First-principles data

PBEsol gives InSb2Al2P5 (C2221) a density of states within about 0.4 eV of the Fermi energy of 0.392 states/eV per atom.
MACE-MPA-0 (machine-learned potential) predicts that MgZn2O3 (P-3m1) (+1.6% biaxial strain in the (0001) plane) has a V/N of 10.2 A^3/atom.